crystal  symmetry  system  method  result
zinc monoselenide  -  P-for-Se substitution (PSe)  HSE06  distance between P and its nearest neighbor Zn in the 0 charge state 2.32 angstrom; displacement of P from the lattice site in charge state 0 0.06 angstrom
ZnTe  F-43m  interstitial P  r2SCAN+rVV10  distance between P and its nearest neighbor Zn in the +1 charge state 2.23 angstrom; distance between P and its nearest neighbor Zn in the 0 charge state 2.28 angstrom; distance between P and its nearest neighbor Zn in the -1 charge state 2.24 angstrom